Task: estimate the HSE06 hybrid DFT result for Co<sub>2</sub>GeSiV<sub>2</sub> (P-4m2).
Answer: E<sub>mix</sub> (ref. VCoGe and VCoSi, both F-43m) 1.374 meV per atom